Simulation summary

When N at an interstitial site next to a S dopant on a C site in 4H-silicon carbide (4H polytype, charge -1, Cs symmetry, local vibrational mode: the only one) is calculated with RPBE at r2SCAN's lattice, the harmonic frequency is 1011 1/cm. When the gas-phase ligand exchange RuCl4 + SiH2Cl2 → RuHCl3 + SiHCl3 is calculated with ωB97M-V//ωB97X-D3(BJ) (remark: not checked against measurements; a ground state's spin is unsure), the enthalpy of reaction at 298 K is -81.4 kJ/mol, the ΔGr at 1 bar and 100 °C is -83.5 kJ/mol, the ΔGr at 1 bar and 200 °C is -84.6 kJ/mol, the ΔGr at 1 bar and 300 °C is -85.7 kJ/mol and the ΔGr at 1 bar and 400 °C is -86.9 kJ/mol. We ran HSE06 on r2SCAN geometries on an O atom (bonded to 2 Ga and 1 Zn; 3.62 Å from the defect) at an O vacancy (charge 0; the missing O was bonded to 3 Ga; nearest metals Ga at 1.6 Å, Ga at 1.6 Å, Ga at 2.9 Å, Zn at 3.7 Å and Ga at 3.7 Å) in a-GaZnO (Ga:Zn = 5:1) (remark: such values missed their lab check; a learned potential made the glass) and found that its oxygen-17 quadrupolar coupling C_Q is 5.33 MHz. When Se_N-doped cubic BN (F-43m) at 6.25% N-site occupancy (5.3×10^21 cm^-3) (periodic charge-neutral doping, pristine r2SCAN lattice constants, SOC not included) is calculated with HSE06 on r2SCAN geometries (remark: not checked against measurements), the EF relative to the CB edge (undoped host, equal number of excess electrons, jellium countercharge) is 1.209 eV. When a Ga atom (bonded to 4 O at 1.81 to 1.87 Å) in a-InGaO (In:Ga = 1:2) (quenched sample no. 6, free of defects) is calculated with r2SCAN with semicore states (remark: such values missed their lab check; a learned potential made the glass), the ⁷¹Ga quadrupolar coupling constant C_Q is 18.7 MHz. When the band of the rock of CH3 bonded to N (mixed with the antisymmetric deformation of CH3 bonded to N; the highest in wavenumber of 3 such; 4 modes per cell) at the reacting site after the step Ti(NMe2)4 → Ti(NMe2)3* + NMe2* on bare Ru(0001) (1.0 nm² cell) is calculated with rev-vdW-DF2 (remark: such values missed their lab check in r2SCAN+rVV10; the product may have lower forms), the intensity-weighted harmonic frequency ΣI_iω_i/ΣI_i is 1216 1/cm. We ran RPBE on rescaled rev-vdW-DF2 geometries on outward diffusion of N at the Ir(100) surface (1.7 N atoms/nm², from its most stable site up to 2.15 Å deep to that on the surface) (remark: not checked against measurements; the real surface reconstructs, unlike this one; not the effective barrier, as the route passes a lower minimum that would trap the atom) and found that its energy of the saddle point relative to the starting site, without zero-point energy is 0.21 eV. We ran transition-state theory on r2SCAN+rVV10 on the etch step (*O)SiF3 + Cl(g) → *O• + SiClF3(g) (Cl• breaking the last Si-O back bond, from the Si side; once the site has reacted with 2 HF) on amorphous SiO2 with 4.1 F per nm² (at a site where one Si atom starts bonded to F at 1.56, F at 1.57, F at 1.57, O at 1.60 Å, 1.45 nm² cell) (remark: this method missed its lab check on barriers; one patch of a glass that a learned potential made; one site of one small amorphous model; semilocal DFT tends to lower or remove radicals' barriers; the products lie above the transition state; the surface is metastable, as it has a lower form; without the halogen atom's spin-orbit coupling) and found that its log10 of the rate per vacant site in s⁻¹ for barrier crossing from the gas phase, 1 Torr and 25 °C is -14.5, its log10 of the rate per vacant site in s⁻¹ for barrier crossing from the gas phase, 1 Torr and 250 °C is -6.6 and its log10 of the rate per vacant site in s⁻¹ for barrier crossing from the gas phase, 1 Torr and 600 °C is -2.3. We ran r2SCAN+rVV10 on the etch step SOCl2(g) → Cl (on 3 Y) + SOCl (on 1 O and 1 Y) (SOCl2 breaking its S-Cl bond) on bare bixbyite Y2O3(111) (1.94 nm² cell) (remark: not checked against measurements) and found that its adsorption energy ΔE_ads of the unreacted species (more negative = more strongly bound) is -1.23 eV and its energy of reaction (infinitely separated reactants to product) is -4.10 eV. When the reaction H2O* → OH* + H* on Mo(110) precovered with 1.1 PhMe per nm² (1.75 nm² cell) is calculated with harmonic transition-state theory on RPBE//rev-vdW-DF2 (remark: any barrier to entering the layer is left out), the log10 of the unblocked reaction probability per gas-surface encounter at 300 °C (no blocking by the layer) is -5.0. We ran LAK on r2SCAN geometries on an O atom (bonded to 2 Ga and 1 Zn; 3.95 Å from the defect) at interstitial H (charge +1; as a hydroxyl; nearest metals Zn at 2.3 Å, Ga at 2.3 Å, Zn at 2.8 Å, Ga at 2.9 Å and Ga at 3.0 Å) in amorphous InGaZnO_x (In/Ga/Zn molar ratio 1/3/2) (remark: such values missed their lab check; a learned potential made the glass; includes a lasting rearrangement of the glass) and found that its oxygen-17 quadrupolar coupling C_Q is -3.37 MHz. When the HCl-mediated splitting of the In–O bond in the In(OH)₂(H₂O)-OSi(OH)₃ cluster model of indium silicate in aqueous media (extra explicit H2O: 3, etchant: 1 mol/L, preassociated, pathway: metal binds incoming ligand first) is calculated with ωB97M-V/SMD//B3LYP-D4 (remark: this method missed its lab check; includes the metal's uptake of water; the metal may hold too few waters; forms with a further bridge, which can be much lower, were left out), the Gibbs free energy of the product complex relative to the separated reactants at 25 °C is -78.8 kJ/mol. We ran r2SCAN+rVV10 on the reaction O-H* + Si2Cl6 → O-Si(SiCl3)Cl2* + HCl (first ligand exchange; SiCl3 = trichlorosilyl) on Si₀.₅Ge₀.₅(100) with dimer Si sites terminated by OH and dimer Ge sites by H, in a side-to-side alternating pattern along the row (1.22 nm² surface cell) (remark: not checked against measurements; one random arrangement of the alloy) and found that its E_ads of the unreacted molecule (negative = bound) is -0.57 eV, its reaction energy from separated reactants to separated products is -0.61 eV, its reaction energy ΔE, separated reactants → separated products, at the most favorable site found is -0.69 eV, its reaction energy to the adsorbed product state, referenced to the separated reactants, before desorption is -0.88 eV and its E_des (product) is 0.28 eV. When a C atom (bonded to 2 O and C) of intact adsorbed EtCOOH on hydroxylated monoclinic ZrO₂ (1̄11) facet with 4.5 μ-OH groups per nm² (adsorbed at a surface density of 0.75 × 10¹⁴ per cm²) is calculated with r2SCAN on r2SCAN+rVV10 geometries (remark: at best metastable, as a reacted form is lower; a bond of the surface opens; less sure, as electrons probably drifted into a level that the hole pulls down), the QTAIM charge of C in the presence of the core hole, including the hole's charge is 0.50 e and the Bader electrons gained by the adsorbate upon core-hole creation (overestimates the charge transfer) is 0.24. When interstitial H in amorphous In-Ge-O with an In/Ge atomic ratio of 5/1 (q = -1, O–H group with O–In = 2.07, 2.13 Å and H···O = 1.47 Å to the next O) is calculated with r²SCAN (remark: a learned potential made the glass; this method's wavenumbers just missed their lab check), the ω(O-H), harmonic stretch is 2603 1/cm, the r(O–H) is 1.021 Å and the Bader charge of H is 0.63 e. We ran HSE on a Sn dopant on a Hf site next to a F dopant on an O site in monoclinic hafnium dioxide (charge 0, spin 1/2, on the O site with 3 Hf at a mean 2.08 Å, about C1 symmetry, nucleus: Sn with 5 O at 2.05 to 2.32 Å and 1 F at 2.34 Å, part of the defect and with the most spin) (remark: this charge is never the stable one; the isotropic part lacks core polarization) and found that its smallest-magnitude ¹¹⁹Sn A-tensor principal component is -25406 MHz, its intermediate-magnitude principal value of the ¹¹⁹Sn hyperfine tensor is -25419 MHz and its tin-119 hyperfine tensor eigenvalue with the largest absolute value is -25702 MHz.